Within OFR2, a Vac$_{\mathrm{Al}}^{0}$ center in monoclinic Zn$_7$Al [C2/m] (Al-rich limit, 32-atom supercell) (remark: doubtful: it includes the strain energy of another functional's geometry) is found to have a defect formation energy of 0.24 eV.
Within BLYP, the (100) surface of tetragonal FeRh$_2$Co [I$\bar{4}$m2] (3.6 Å slab) is found to have a net moment of 1.61 μB/atom.